Within HSE06, an Ag2CuSnSe4(100) slab [#82] (8.8 Å film) is found to have a work function Φ of 5.42 eV.

The (001) surface of Ba2CoN2 [I4/mmm] (19.0 Å film) was studied in LDA, where its work function Φ equals 1.65 eV.